Computed values

When Ta3MgN (Cmcm, orthorhombic) is calculated with DFT (PBEsol), the density of states within about 0.2 eV of the Fermi level is 0.367 states/eV per atom, the shear modulus (Hill average) is 100.3 GPa, the Young's modulus (Hill average) is 254.8 GPa, the Poisson's ratio (Hill average) is 0.270, the longitudinal speed of sound in a polycrystal is 5.023 km/s and the transverse speed of sound in a polycrystal is 2.820 km/s.
When CaFe2C2 (I4/mmm, tetragonal) (under 2 GPa) is calculated with SCAN, the density of states within about 0.2 eV of the Fermi level is 0.498 states/eV per atom.
When indium monobismuthide (InBi) (P-6m2, hexagonal) is calculated with HSE06 hybrid DFT (remark: doubtful: it relaxed to a cell whose proportions differ from the given one's by over 8%), the density of states within about 0.2 eV of the Fermi level is 0.446 states/eV per atom and the mean Fermi velocity is 12.04 10⁵ m/s.
When PtCo2Ni2Al5 (R3m) is calculated with HSE06 hybrid DFT, the density of states within about 0.2 eV of the Fermi level is 0.145 states/eV per atom.